DFT results

ωB97M-V//ωB97X-D3(BJ) run on gaseous MoCl2(NMe2), name: dichloro(dimethylamido)molybdenum (remark: not checked against measurements) finished: vertical ionization energy = 8.22 eV, IP_ad = 7.73 eV, electron affinity at the fixed neutral geometry = 0.88 eV, adiabatic electron affinity Eea = 1.40 eV, vertical photodetachment energy of the anion = 2.26 eV
B2GP-PLYP-D3(BJ)//ωB97X-D3(BJ) run on gaseous In(CF3)2, name: bis(trifluoromethyl)indium (remark: not checked against measurements) finished: vertical ionization energy = 8.75 eV, IP_ad = 7.62 eV, electron affinity at the fixed neutral geometry = 2.33 eV, adiabatic electron affinity Eea = 2.97 eV, vertical photodetachment energy of the anion = 3.49 eV
ωB97M-V//ωB97X-D3(BJ) run on gaseous RuO, name: ruthenium monoxide finished: vertical ionization energy = 8.41 eV
ωB97M-V//ωB97X-D3(BJ) run on gaseous Mo(C6H6), name: (benzene)molybdenum (remark: not checked against measurements) finished: vertical ionization energy = 5.89 eV, IP_ad = 5.89 eV, electron affinity at the fixed neutral geometry = 0.29 eV, adiabatic electron affinity Eea = 0.35 eV, vertical photodetachment energy of the anion = 0.31 eV
r2SCAN-D4//ωB97X-D3(BJ) run on gaseous BH2(PH3), name: dihydrido(phosphine)boron (remark: not checked against measurements) finished: vertical ionization energy = 7.18 eV, IP_ad = 6.96 eV, electron affinity (adiabatic, anion rearranged) = 2.68 eV, VDE (rearranged anion) = 3.13 eV
ωB97M-V//ωB97X-D3(BJ) run on gaseous CdCl, name: cadmium monochloride (remark: not checked against measurements) finished: vertical ionization energy = 8.61 eV, IP_ad = 8.53 eV, electron affinity at the fixed neutral geometry = 2.05 eV, adiabatic electron affinity Eea = 2.30 eV, vertical photodetachment energy of the anion = 2.66 eV
PBE0-D3(BJ)//ωB97X-D3(BJ) run on gaseous BOF2, name: difluorooxoboron (remark: not checked against measurements) finished: vertical ionization energy = 13.83 eV, IP_ad = 13.11 eV, electron affinity at the fixed neutral geometry = 2.97 eV, adiabatic electron affinity Eea = 3.53 eV, vertical photodetachment energy of the anion = 4.15 eV
CCSD(T)//ωB97X-D3(BJ) run on gaseous ZrF3(OH), name: trifluoro(hydroxo)zirconium (remark: not checked against measurements) finished: vertical ionization energy = 12.99 eV, IP_ad = 11.88 eV, adiabatic electron affinity Eea = 0.20 eV, vertical photodetachment energy of the anion = 1.44 eV